We ran r²SCAN on Mg5CdTe2O12 (space group P1) and found that its ΔH_f is -2.15 eV/atom.

We ran r2SCAN+rVV10 on GeBr4 (space group #217) and found that its ΔH_f is -0.63 eV/atom.